Computed values

crystal	space group	case	theory	remark	result	experiment
Lu2O2Te	Pmmn	-	PBEsol	-	shear modulus G 31 GPa; Young's modulus E 84 GPa	-
NaZr6AlBi	P4/nmm	-	r2SCAN	-	ρ_calc 6.22 g cm⁻³; formation energy with respect to competing phases 87 meV atom⁻¹; cohesive energy of the solid 4.80 eV atom⁻¹; DOS at the Fermi level 1.21 per eV per atom	-
monoclinic Nb6C5	C2/m	-	r2SCAN	-	ΔHf -0.7 eV atom⁻¹	-
TiTaC2	I41/amd	temperature: 1600	PET-MAD corrected by r2SCAN, by classical dynamics	-	average coefficient of linear thermal expansion between 300 K and 1600 K from MD simulations using a DFT-corrected machine-learning potential 7.9 ×10⁻⁶ K⁻¹	-
TaVBC	Cmcm	-	PBEsol	-	shear modulus G 203 GPa; Young's modulus E 500 GPa	-
Ag8Cu8Al16GeS31	Cm	-	r2SCANh	-	theoretical band gap including spin-orbit coupling 2.12 eV; ρ_calc 3.76 g cm⁻³; formation energy with respect to competing phases 72 meV atom⁻¹	-
PbB2O4	Ama2	-	a learned potential, on a structure that the potential relaxed and DFT didn't	-	mean atomic volume of the structure optimised with a machine-learned potential and not with DFT 9.74 Å³/atom; ΔEf with both energy and relaxation from an ML potential instead of DFT -2.233 eV atom⁻¹; energy relative to competing phases from a machine-learning potential, on a geometry optimized with the potential but not with DFT 96 meV atom⁻¹	PbB2O4 (phase not stated): formation enthalpy = -1556 kJ/mol (298 K)
Ca3Sn2Te4	R-3m	(10-17)-oriented surface	r2SCAN	-	surface formation energy 0.4 J/m^2	-
Ac5Ni2Pd2In	Cmcm	-	r2SCAN	-	ΔHf -0.5 eV atom⁻¹	-
AlSi4C4N	P3m1	-	r2SCAN	-	magnetization M 0.0 μB/atom	-
PtAg2	Immm	(101) surface, slab: large	r2SCAN	-	O adsorption energy (r2SCAN) 1.79 eV; *OH adsorption energy ΔE from r2SCAN 0.50 eV; E_ads(O) − E_ads(OH) (r²SCAN) 1.30 eV	-
Cs3ZnCl5	I4/mcm	-	r2SCAN	-	ΔHf -2.0 eV atom⁻¹	-
CdBeSe2	Cc	-	a search for surface states (r2SCAN+rVV10)	may differ on a face or cut of like energy	theoretical intrusion of empty surface bands into the bulk gap 0.00 eV; theoretical extent of occupied surface states into the band gap 0.00 eV; theoretical part of the energy gap Eg taken up by surface states 0.00 eV	-
MnFe5Si4	C2/m	-	r2SCAN	-	mean atomic volume 10 Å³/atom	-
CaLu2ZrS6	C2/m	-	r2SCAN	-	magnetization M 0.0 μB/atom	-
SrLaNiSn	Pnma	-	r2SCAN	-	mean atomic volume 28 Å³/atom	-